AuCo2Zr2 (space group P4/mbm)
functional: DFT-HSE06
electronic DOS in a window of about ±0.2 eV centered on the Fermi energy: 0.645 states/eV per atom

CrCoP2 (space group P21/m)
functional: r²SCAN+SOC
electronic DOS in a window of about ±0.2 eV centered on the Fermi energy: 0.599 states/eV per atom